rev-vdW-DF2 gives the band of the bend of SiH bonded to Ge and two Si (2 modes per cell) at the reacting site after the step GeH4(g) → GeH3* + H* (at the two atoms of one dimer (bare Si and bare Ge)) on H/Si(001)-(2×1) (fully covered apart from the reacting sites) (simulation cell of 2.4 nm²) (remark: the product may have lower forms) an intensity-weighted centroid of the harmonic frequencies of 593 cm-1.
DFT-PBEsol predicts that the band of the Si-O stretch of OH bonded to Si (mixed with the motion of the slab's own bonds; bend of OH bonded to Si; the higher in wavenumber of 2 such; 3 modes per cell) at the reacting site after the step O-H* + O-MoCl4* → (O)2MoCl3* + HCl (earlier: MoCl5 binds at O-H and loses Cl as HCl) on amorphous SiO<sub>2</sub> with 4.1 OH/nm² (simulation cell of 1.5 nm²) (remark: such values missed their lab check in r2SCAN+rVV10; one small patch, and a learned potential made the glass; the product may have lower forms) has an intensity-weighted centroid of the harmonic frequencies of 965 cm-1.